According to DFT (r2SCAN), the (100) face of NbW (space group P4/nmm, tetragonal) (slab thickness = 11.3 Å) has a DOS near EF (about ±0.2 eV) of 0.780 states/eV per atom.
According to DFT (r2SCAN), Ti3Nb2 (space group I4/mmm, tetragonal) has an atomic volume of 17.4 Å^3/atom.
According to hybrid DFT (HSE06), a neutral Ti vacancy (site 1 of 3) in MgTi5Ni6 (space group C2/m) (24-atom cell, from the pure elements) (remark: doubtful: it includes the strain energy of another functional's geometry) has an energy of formation of 0.77 eV.
At the TM level, In2Ga2ZnCuO8 (space group Pm, monoclinic) (remark: doubtful: it includes the strain energy of another functional's geometry) shows a heat of formation of -1.57 eV per atom.
According to mBEEF, RbVSe2 (space group Fddd, orthorhombic) has a DOS near EF (about ±0.4 eV) of 0.536 states/eV per atom, a spin polarization ratio near the Fermi energy of 32.14 % and a maximum site-projected spin moment of 1.618 μ_B.
At the DFT-PBEsol level, ZrFe2Zn20 (space group Fd-3m) shows an atomic volume of 13.9 Å^3/atom.
According to PET-OMat-S (machine-learned potential), Mo_Ru in Ti4RuNi3 (space group P4/mmm, tetragonal) (on 1 of 4 sublattice sites) has an energy of substitution of 0.72 eV.
According to DFT-PBEsol, AgGaSTe (space group Cc) has a lowest zone-center optical phonon frequency (negative if imaginary) of 31.89 cm^-1.
At the hybrid DFT (HSE06) level, Pt2NiTe6 (space group P-31m, trigonal) (remark: doubtful: it includes the strain energy of another functional's geometry) shows a heat of formation of -0.42 eV per atom.
At the v2-sregTM level, MgTi2Rh3 (space group P4/mmm, tetragonal) shows a DOS near EF (about ±0.4 eV) of 0.779 states/eV per atom.
At the DD-RSH-CAM level, ZrSn3S7Se (space group P1) shows a calculated largest energy gap near the Fermi level of 1.044 eV and a calculated energy gap between occupied and unoccupied states of 1.044 eV.
According to DFT (LDA), Ti_Sc (site 2 of 2) in YSc2GaN4 (space group Pm, monoclinic) (on 1 of 8 sublattice sites) (remark: doubtful: it includes the strain energy of another functional's geometry) has an energy of substitution of 0.89 eV.
According to r2SCAN+D3(BJ), an ultrathin sheet of HfZrS2Se2 (space group Pm, monoclinic) (2 layers thick) (remark: doubtful) has a CBM effective mass of 0.48 m_0.
At the hybrid DFT (HSE06) level, Au substituting for Al (next to 8 Al and 4 Ti) in TiAl2 (space group I41/amd) (1 in 16) (remark: doubtful: it includes the strain energy of another functional's geometry) shows an energy of substitution of -0.31 eV.
According to TM, CoCuAl6 (space group Pmmm, orthorhombic) has a DOS near EF (about ±0.4 eV) of 0.451 states/eV per atom.
According to hybrid DFT (HSE06), Ta5NbMo6 (space group Immm, orthorhombic) has a DOS near EF (about ±0.4 eV) of 0.651 states/eV per atom.
According to HSEsol, A15 Ta3Sn has a DOS near EF (about ±0.4 eV) of 0.818 states/eV per atom.
According to DFT (r2SCAN), neutral Bi_Mg (site 1 of 3) in Mg5Y6Bi (space group Immm, orthorhombic) (vs. pure elements, 24 atoms/cell) has an energy of formation of -1.45 eV.
According to hybrid DFT (HSE06), the (11-20) face of AlB3N4 (space group R3m, rhombohedral) (slab thickness = 4.0 Å) has a conduction band minimum below the vacuum level of 4.00 eV.
According to r2SCAN+SOC, the (101) face of ordered Ti2Ge0.5Si0.5 (space group P4/mcc, tetragonal) (slab thickness = 3.9 Å) has a workfunction of 3.81 eV.
At the PBEsol+D3(BJ) level, the (111) face of antifluorite Mg2Ge (slab thickness = 14.7 Å) (remark: doubtful: it includes the strain energy of another functional's geometry) shows a surface formation energy of 0.92 J/m².
According to PET-OMAD-S (machine-learned potential), Cd6MgZnS6Se2 (space group Fmm2, orthorhombic) has a polycrystalline shear modulus in the Voigt-Reuss-Hill approximation of 17.48 GPa, a Hill-averaged Young's modulus of 47.70 GPa, an ω_max(Γ) of the simulation cell of 324.7 cm^-1, a mixing energy relative to Cd3ZnS3Se and Cd3MgS3Se in the Pmm2 structure of -0.764 meV per atom, a Poisson's ratio (Voigt–Reuss–Hill average) of 0.364 and a longitudinal wave speed cL in a polycrystal of 4.164 km/s.
At the DFT (r2SCAN) level, W_Zr (site 1 of 2) in ZrCo3B2 (space group R-3m, rhombohedral) (on 1 of 6 sublattice sites) shows an energy of substitution of 1.34 eV.
According to DFT-PBEsol, Li2BaCaP2 (space group C2/m, monoclinic) has a polycrystalline shear modulus in the Voigt-Reuss-Hill approximation of 35.49 GPa, a Hill-averaged Young's modulus of 85.49 GPa, a Poisson's ratio (Voigt–Reuss–Hill average) of 0.204, a longitudinal wave speed cL in a polycrystal of 5.393 km/s, a transverse sound velocity vt of the polycrystalline aggregate of 3.288 km/s and an elastic-constant Debye temperature TD of 389.7 K.